Calculated properties

Within r2SCAN+rVV10, a surface W atom (bonded to H and 10 W; level with the adsorbate-free surface's top heavy atom; one of 2 alike) beside reacted NH2 (split into NH (on W) and H (on W)) on clean W(110) surface (0.88 nm⁻² coverage) (remark: other products may be lower) is found to have a bonded W–H distance of 1.99 Å, a shortest W–W bond length of 2.68 Å and a longest W–W bond of 3.16 Å.